Simulation summary

1. Al3PAs2 (C2), (100) surface, 17.8 Å film: GGA-PBEsol computed band gap 0.88 eV
2. cubic perovskite BaMoO3 (Pm-3m), Te substituting for Mo, 25% Te: GGA-PBEsol (remark: doubtful: the cell's symmetry or starting geometry may have kept it from a lower structure) density of states within about 0.4 eV of the Fermi level 0.346 states/eV per atom
3. Ti2NbN3 (Immm), W substituting for Ti, under -2% of biaxial strain in the (010) plane, 25% W: GGA-PBEsol density of states within about 0.4 eV of the Fermi level 0.379 states/eV per atom
4. Y-Cu-Ga compound Y5CuGa4 (P4/mmm), (101) facet, 13.7 Å slab: r²SCAN density of states within about 0.2 eV of the Fermi level 0.597 states/eV per atom